At the RPBE//r²SCAN+rVV10 level, H2 adsorbed on a full inhibitor layer of N,N-dimethylaniline (bound by PhNMe2 → C8H10N* + ½ H2; 2.2 per nm²) on clean TiN(100) surface (supercell area of 1.78 nm²) (remark: r2SCAN+rVV10 missed its lab check on layers' densities and losses) shows a molecular adsorption energy (negative if bound) of 0.06 eV.